Computed values

With PET-OMAD-S (machine-learned potential), we obtain for monoclinic AlGaO8P2 [C2, no. 5] a mixing enthalpy with respect to C2221 GaPO4 and C2221 AlPO4 of 0.826 meV/atom.